DFT results

| Compound | Space group | Method | Remark | Formation enthalpy [eV atom⁻¹] |
|---|---|---|---|---|
| VRuAs | F-43m | RPA@r2SCAN | - | -0.39 |
| Y$_{2}$CoRh$_{2}$Ge | C2/m | r2SCAN | - | -0.70 |
| FrCs$_{3}$Br$_{4}$ | Cmmm | HSE06 | - | -1.95 |
| Mo5As2P3 | P-6m2 | PBEsol | - | -0.58 |
| Pb$_{3}$SeTe$_{2}$ | P-3m1 | LDA | - | -0.41 |
| Sr$_{2}$Ir$_{2}$Zn$_{3}$Cd | Pm | HSE06 | - | -0.23 |
| lanthanum tantalate | I4$_{1}$/amd | PBEsol | - | -3.23 |
| Ba$_{2}$Ag$_{5}$AsSe$_{5}$S | Cm | HSE06 | doubtful: it includes the strain energy of another functional's geometry | -0.73 |